{"compound": "hydrogen outdiffusion at the ruthenium (10-10) surface", "system": "1.4 × 10¹⁴ H atoms/cm², migration from the most favorable site 2.15–4.3 Å deep to the most favorable one no deeper than 2.15 Å", "method": "rev-vdW-DF2", "overall barrier (without zero-point energy) [eV]": 0.71, "zero-point correction to the barrier [eV]": 0.05, "rate prefactor (300 °C) [s⁻¹]": 8.7e+12}